{"compound": "cubic Y2O3", "system": "Si at the Y position (Si_Y), q = +1, point group C2", "method": "RPBE at r²SCAN's lattice", "⟨d(Si–O)⟩ over 4 O neighbors of the defect Si [angstrom]": 1.702}
{"compound": "bare Rh(111)", "system": "reaction F* + H* → HF (ligand's removal by adsorbed hydrogen; following HF → F* + H*), 0.99 nm² cell", "method": "r²SCAN+rVV10", "remark": "r2SCAN+rVV10's magnetism here may be an artefact", "d(H–F) at the TS (bond formed) [angstrom]": 1.40, "TS bond length r(H–Rh), shortest of 3 bonds broken in the reaction [angstrom]": 1.70, "length of the longest of 3 scissile H–Rh bonds in the TS geometry [angstrom]": 2.81, "TS bond length r(F–Rh), shortest of 3 bonds broken in the reaction [angstrom]": 3.54, "length of the longest of 3 scissile F–Rh bonds in the TS geometry [angstrom]": 5.39, "lower bound on the imaginary vibrational wavenumber of the transition state [cm-1]": 659}
{"compound": "pristine Mo(110)", "system": "O atom (bonded to C, and to Mo of the surface) of intact adsorbed tricarbonyl(1,3-cyclohexadiene)ruthenium, adsorption density 0.89 nm⁻²", "method": "PBEsol ΔSCF on r²SCAN+rVV10 geometries", "remark": "not checked against measurements", "core-level O 1s binding-energy shift (relative to O bonded to C in gaseous Ru(chd)(CO)3, after adding the adsorbate-free surface's work function) [eV]": -3.57}
{"compound": "Si-doped polar orthorhombic HfO2 (Pca2₁) with Si on 6.25% of cation sites", "system": "(001) layer strained biaxially by -1%, random alloy modelled by a single Hf30Si2O64 SQS, no domain walls, long axis as 1 and polarization direction as 3, fluorite taken as the nonpolar reference", "method": "DFT (r2SCAN)", "remark": "not checked against measurements", "clamped-film piezoelectric coefficient d33,f along the film normal [pm/V]": -4.16}
{"compound": "Al(NMe2)3 adsorbed on amorphous HfO2 with 6.7 OH per nm²", "system": "adsorbed as the whole molecule, 0.84 per square nanometre", "method": "rev-vdW-DF2//r²SCAN+rVV10", "remark": "not checked against measurements; one small patch, and a learned potential made the glass; counts from the monomer, though the vapour can be largely dimers; at best metastable, as a reacted form is lower in r2SCAN+rVV10", "E_slab+ads − E_slab − E_ads,free [eV]": -2.12}
{"compound": "amorphous InGaZnO4 (cooled at 3 K/ps)", "system": "In atom (bonded to 4 O and 1 H; to 5 O without the defect; 2.06 Å from the defect) at an O vacancy holding one H (charge +1; as H on metal; the missing O was bonded to 1 In, 1 Ga and 2 Zn; nearest metals Zn at 1.8 Å, In at 2.2 Å, Zn at 2.3 Å, Zn at 3.0 Å and Ga at 3.1 Å)", "method": "DFT (r2SCAN)", "remark": "not checked against measurements; a learned potential made the glass; without the cell's charged background, about 0.2 eV higher per unit of positive charge; with the core hole its sign may differ", "initial-state ΔBE(In 1s) vs. the In mean in the defect-free film [eV]": 0.07, "initial-state In 1s core-level shift (CLS) from the same atom's binding energy in the pristine structure [eV]": 0.30}
{"compound": "In2O3 (Ia-3) doped on In sites at an atomic ratio Zr/(Zr + In) = 6.25% (1.9×10²¹ cm⁻³)", "system": "periodic supercell, dopant charge state q = 0, site next to 6 O, undoped r2SCAN cell parameters, site point group 2, SOC not included", "method": "HSE06 on r²SCAN geometries", "remark": "not checked against measurements; another form is close in energy, and other methods may prefer it", "Fermi level position with respect to the conduction band edge (E_F − E_c) [eV]": 1.647}
{"compound": "electron-induced loss of a singly charged fluorine cation from gas-phase CH2FCH2F leaving neutral CH2FCH2 and 2 free electrons", "system": "parent molecule: 1,2-difluoroethane", "method": "ωB97M-V//ωB97X-D3(BJ)", "thermochemical onset at 0 K [eV]": 22.22}
{"compound": "diamond-cubic Ge", "space_group": "Fd-3m", "system": "Ni on Ge's site, net spin 1 μB at charge -1 and 2 μB at charge -2", "method": "DFT (r2SCAN)", "remark": "the spin is unsure; such barriers missed their lab check, and real ones can be far lower", "classical electron capture barrier at charge -1 from the configuration coordinate diagram [eV]": 0.01, "nonradiative electron capture barrier in the Marcus approximation, charge state -1 before capture [eV]": 0.01}
{"compound": "gas-phase reaction AsMe → As + Me", "method": "ωB97M-V//PBE0-D3(BJ)", "reaction enthalpy for bond cleavage at 298 K [kJ/mol]": 237.2, "Gibbs free energy of reaction at 298 K and 1 bar [kJ/mol]": 203, "Gibbs free energy of reaction at 500 K and 1 bar [kJ/mol]": 180, "Gibbs free energy of reaction at 700 K and 1 bar [kJ/mol]": 156}
{"compound": "Si", "system": "interstitial Fe neighboring interstitial H (Fe_i–H_i), spin magnetic moments of 3 and 2 μB in charge states +2 and +1, respectively, metastable in charge state +2", "method": "HISS", "remark": "such values missed their lab check", "lattice relaxation energy in charge state +2, starting from the relaxed structure of charge state +1 [eV]": 0.32, "S (q = +2, from the q = +1 geometry)": 20, "effective vibrational quantum ħΩ at charge +2 along the generalized coordinate Q between charge states +2 and +1 [meV]": 16, "lattice relaxation energy in charge state +1, starting from the relaxed structure of charge state +2 [eV]": 0.40, "S (q = +1, from the q = +2 geometry)": 13, "effective vibrational quantum ħΩ at charge +1 along the generalized coordinate Q between charge states +2 and +1 [meV]": 31}
{"compound": "isolated neutral B–Ti atom pair", "system": "energies in the center-of-mass system, collision at zero impact parameter, lowest state found", "method": "scalar-relativistic Hartree-Fock", "remark": "not checked against measurements", "distance of closest approach at 3000 eV [angstrom]": 0.1827}
{"compound": "bare Co(0001)", "system": "ordered monolayer of the phosphonic acid C11H25O3P (R-PO(OH)2 → RPO3H* + ½ H2, R = undecyl), 3.81 molecules per nm², 1 per cell", "method": "r²SCAN+rVV10 on rev-vdW-DF2 geometries", "remark": "not checked against measurements; uncertain by about 0.2 μB", "adsorption-induced change in the spin magnetic moment of the ferromagnetic slab [μB per molecule]": 0.4}
{"compound": "(2×2) phase of fcc-site O on Ir(111) at 1/4 ML coverage", "system": "C atom (bonded to 3 H and N; one of 8 alike) of intact adsorbed Zr(NMe2)4, adsorption density 0.98 nm⁻²", "method": "r²SCAN ΔSCF on r²SCAN+rVV10 geometries", "remark": "not checked against measurements", "ΔBE(C 1s) vs. C bonded to 3 H and N in Zr(NMe2)4(g), after adding the work function Φ of the adsorbate-free surface [eV]": -0.74, "initial-state part of the C 1s shift (relative to C bonded to 3 H and N in gaseous Zr(NMe2)4, after adding the adsorbate-free surface's work function) [eV]": 1.37, "final-state (screening) part of the C 1s shift (relative to C bonded to 3 H and N in gaseous Zr(NMe2)4, after adding the adsorbate-free surface's work function) [eV]": -2.11}
{"compound": "B4C", "space_group": "Cm", "system": "interstitial Ti", "method": "r²SCAN with HSE06 band edges", "remark": "a lower state may be missing; less sure for a partly filled d or f shell; the host's gap may be too narrow", "(-1/-2) thermodynamic transition level above the valence band edge [eV]": 3.43, "(-1/-2) thermodynamic transition level below the conduction band edge [eV]": 0.37}
{"compound": "loss of NO from Co(CO)2(NO)(OH2) to give Co(CO)2(OH2) in the gas phase", "method": "r²SCAN-D4//ωB97X-D3(BJ)", "remark": "not checked against measurements", "energy required to break the bond at T = 0 K [eV]": 2.42}
{"compound": "acid dissociation equilibrium C6H9N3O2 ⇌ H⁺ + C6H8N3O2⁻ in aqueous solution", "system": "ligand, in any protonation state: L-histidinate", "method": "PBE0-D3(BJ)/SMD//B3LYP-D4 with no outer waters and a literature proton hydration energy", "remark": "the same calculation in ωB97M-V/SMD missed its lab check; the method's mean absolute error on like measurements is 3.8 log units", "acid dissociation exponent at 25 °C": 13.2}
{"compound": "low-cristobalite SiO2 (101) facet terminated by single silanols at 4.9/nm²", "system": "intact adsorbed Mg(EtCp)2, adsorption density 0.61 nm⁻²", "method": "r²SCAN on r²SCAN+rVV10 geometries", "ΔVL on adsorption with respect to the adsorbate-free substrate [eV]": 0.17}
{"compound": "HfO2/SiO2/Si(001)", "system": "O atom (bonded to 1 Si at 1.64 Å and 1 As at 1.83 Å with an angle of 147°; bonded to the added As; at the Si/SiO2 interface at the channel's upper face) at a Si dangling bond (backed by two Si and one O) with As in place of the Si (charge 0; 0.5 Å into the Si from the Si/SiO2 interface at the channel's upper face) in a stack", "method": "r²SCAN ΔSCF on HSE06 geometries", "remark": "atoms' shifts narrowly missed their lab check; one small model of the interface", "O 1s BE shift vs. the mean BE inside defect-free a-SiO2 on the channel's top surface [eV]": -1.53}
{"compound": "am-Ga2O3", "system": "O atom (bonded to 3 Ga; 2.86 Å from the defect) at interstitial H (charge -1; as H on metal; nearest metals Ga at 1.5 Å, Ga at 2.9 Å, Ga at 2.9 Å, Ga at 3.0 Å and Ga at 3.0 Å)", "method": "DFT (r2SCAN)", "remark": "not checked against measurements; a learned potential made the glass; usually not the lowest form at this charge; includes a lasting rearrangement of the glass; without the cell's charged background, about 0.2 eV higher per unit of positive charge; with the core hole its sign may differ", "initial-state ΔBE(O 1s) vs. the O mean in the defect-free film [eV]": -0.22, "initial-state O 1s core-level shift (CLS) from the same atom's binding energy in the pristine structure [eV]": 0.10}
{"compound": "a-InGaZnO (In:Ga:Zn = 3:1:1)", "system": "In atom (neighbours O at 2.13, 2.14, 2.17, 2.19, 2.29 and 2.37 Å; nearest metal In at 3.32 Å; 3.05 Å from the defect) at interstitial H (charge +1; as a hydroxyl; nearest metals Zn at 2.5 Å, In at 2.7 Å, Zn at 2.7 Å, In at 2.8 Å and Zn at 2.8 Å)", "method": "r²SCAN ΔSCF", "remark": "not checked against measurements; a learned potential made the glass; without the cell's charged background, about 0.2 eV higher per unit of positive charge", "In 3d core-level shift (CLS) from the mean In binding energy in the pristine film [eV]": 0.10}
{"compound": "an isolated pair of neutral S and Fe atoms", "system": "lowest electronic state found, relative to the separate atoms", "method": "scalar-relativistic r²SCAN", "remark": "not checked against measurements", "interatomic potential at 1.1 Å [eV]": 34.64, "interatomic potential at 1.2 Å [eV]": 20.92, "interatomic potential at 1.3 Å [eV]": 11.91, "interatomic potential at 1.4 Å [eV]": 5.823, "interatomic potential at 1.5 Å [eV]": 1.726, "interatomic potential at 1.6 Å [eV]": -0.921}
{"compound": "pristine Au(111)", "system": "ordered monolayer of the thiol C7H8S (R-SH → RS* + ½ H2, R = benzyl), coverage 4.58 molecules nm⁻², 2 per surface cell", "method": "rev-vdW-DF2", "remark": "not checked against measurements; without the herringbone reconstruction", "work function of the bare surface [eV]": 5.48}
{"compound": "V-doped polar orthorhombic (Pca2_1) Hf0.5Zr0.5O2 with V on 12.5% of the cation sites and compensating vacancies on 3.12% of the cation sites", "system": "fully relaxed, single Zr14Hf13V4O64 SQS", "method": "r²SCAN+rVV10", "CN_eff(V)": 4.2, "average bond distance of V to its bonded neighbors [angstrom]": 1.792, "CN_eff(Hf)": 6.3, "average bond distance of Hf to its bonded neighbors [angstrom]": 2.112, "CN_eff(Zr)": 6.2, "average bond distance of Zr to its bonded neighbors [angstrom]": 2.118}
{"compound": "added hydrogen atom in amorphous Ti60Ni40", "system": "in one cell, at the highest saddle of the easiest endless path, with nearby atoms Ni 1.62, Ti 1.91, Ti 1.95, Ti 2.05 Å away", "method": "DFT (r2SCAN)", "remark": "a learned potential made the glass; no mode is imaginary here, as the unstable one also moves the host", "ν_min of the three H modes (host fixed) [cm-1]": 238, "rigid-host ν_vib(H) for the middle of the three modes [cm-1]": 1274, "vibrational frequency ν_max of H (highest of 3 modes, fixed host) [cm-1]": 1401}
{"compound": "clean Ge(001)-2×1", "system": "reaction SiH3CH3(g) → SiH2CH3* + H* (dissociative adsorption; SiH2CH3 goes to the Ga atom and H to the Ge atom) at the two atoms of one dimer (bare Ge and bare Ga), 2.56 nm² cell", "method": "HSE06-D3(BJ)//r²SCAN+rVV10", "remark": "not checked against measurements", "adsorption energy prior to reaction, negative for binding [eV]": -0.59, "best-site reaction energy, separated reactants to product (best of the sites found) [eV]": -1.15}
{"compound": "amorphous In-Ga-Zn oxide (In:Ga:Zn = 2:2:1)", "system": "O atom (neighbours Zn at 2.06 Å (which has 4 O), In at 2.13 Å (5 O), In at 2.13 Å (5 O), In at 2.19 Å (6 O)), defect-free, quenched sample 5", "method": "HSE06 ΔSCF on r²SCAN geometries", "remark": "not checked against measurements; a learned potential made the glass", "O 1s core-level shift (CLS) from the mean O binding energy in the pristine film [eV]": 0.33}
{"compound": "amorphous Si3N4 surface with 4.3 NH2 nm⁻² and 4.3 NH nm⁻²", "system": "reaction [C4H8O]* + Mo(CO)6 → [C4H8O]Mo(CO)5* + CO at a full inhibitor layer of butanal (bound by butanal → C4H8O*; 0.9 per nm²), supercell area of 1.16 nm²", "method": "optB88-vdW//r²SCAN+rVV10", "remark": "not checked against measurements; its edge-sharing tetrahedra may be unusually reactive; one patch of a glass that a learned potential made; the separated products may be too high; the slab has a lower form", "reaction energy from the separated reactants to the separated products [eV]": 1.32}
{"compound": "aqueous cleavage of the Si-H bond of Si(SiH3)(CH3)(OH)-H (a cluster model of silicon with carbon) by HF", "system": "associative pathway, 3 additional explicit waters, etchant concentration 1 mol/L", "method": "r²SCAN-D4/SMD//B3LYP-D4", "remark": "this method missed its lab check", "ΔG_RC relative to isolated reactants (T = 25 °C) [kJ/mol]": 18.0, "Gibbs free energy of the intermediate (adduct) relative to the separated reactants at 25 °C [kJ/mol]": 63.0, "relative Gibbs energy of TS2 (Si-H cleavage and H transfer, 25 °C, separated reactants = 0) [kJ/mol]": 54.0, "product-complex free energy at 25 °C, referenced to the free reactants [kJ/mol]": -82.5}
{"compound": "bare TiN(100)", "system": "reaction [C4H9O3P]H* + Ru(EtCp)2 → [C4H9O3P]Ru(EtCp)* + EtCpH (Ru(EtCp)2 = bis(ethylcyclopentadienyl)ruthenium) at a full inhibitor layer of butylphosphonic acid (bound by BuPO3H2 → PC4H10O3* + ½ H2; 5.6 per nm²), 1.78 nm² cell, gas at 10 Pa", "method": "transition-state theory on rev-vdW-DF2//r²SCAN+rVV10", "remark": "not checked against measurements; from a constrained structure, not a true saddle; with estimated vibrations", "log10 γ (γ = reaction probability per collision) at 250 °C": -91.6}
{"compound": "anatase-phase TiO2 with 2 In substituted for Ti and 2 H inserted interstitially in a cell of 8 formula units", "system": "space group P1, fully optimized lattice, most stable atomic arrangement found", "method": "r²SCAN+rVV10", "remark": "not checked against measurements", "CN_eff(In)": 5.8, "max. In displacement from ideal site [angstrom]": 0.14, "max. O displacement from ideal site [angstrom]": 0.98, "average length of the bonds to hydrogen [angstrom]": 0.996, "shortest bond distance involving hydrogen [angstrom]": 0.996, "CN_eff(H)": 1}
{"compound": "amorphous Al2O3 with 7.2 OH/nm²", "system": "reaction [C5H5N]* + Mo(CO)6 → [C5H5N]Mo(CO)5* + CO at a full inhibitor layer of pyridine (bound by pyridine → pyridine*; 0.9 per nm²), supercell area of 1.11 nm²", "method": "rev-vdW-DF2//r²SCAN+rVV10", "remark": "not checked against measurements; a product has no bond to the surface, and might desorb; one patch of a glass that a learned potential made; other bonds change too; the slab has a lower form", "E(adsorbed products) − E(separated reactants) [eV]": 0.64, "reaction energy from the separated reactants to the separated products [eV]": 0.90}